ZnAlPS [R3m, rhombohedral] by GGA-PBEsol → elastic Debye temperature 433.2 K
Sb₃As [R3̄m, rhombohedral] by GGA-PBEsol → volume 28.0 Å³/atom
Ba₃Sr₃As₄P₂ [P6̄2m, hexagonal] by PET-OMAD-S (machine-learned potential) → formation energy -1.05 eV/atom
ZrTi₂PtO [I4/mcm, tetragonal] by r²SCAN → volume 14.7 Å³/atom